Simulation summary

[r²SCAN+rVV10] short-circuited TiN(111)/Al₀.₆₇Sc₀.₃₃N(0001)/TiN(111) capacitor with a wurtzite film and Ti-terminated electrodes, 8 cation planes thick, ordered alloy with zigzag chains of the rarer cation, rock-salt TiN strained to fit the film, abrupt single-domain model, with Ru in place of the metal of the electrode's first plane at its top interface, polarized toward the top interface, at the interface that the polarization points away from (remark: not checked against measurements; the electrode is strained by up to 5.6%): areal density of contacts from the film's N to the electrode's Ti = 25.3 per nm², shortest length of contacts from the film's N to the electrode's Ti = 2.22 Å, mean length of contacts from the film's N to the electrode's Ti = 2.30 Å, areal density of contacts from the film's Al to the electrode's Ti = 14.5 per nm², shortest length of contacts from the film's Al to the electrode's Ti = 2.62 Å, mean length of contacts from the film's Al to the electrode's Ti = 2.87 Å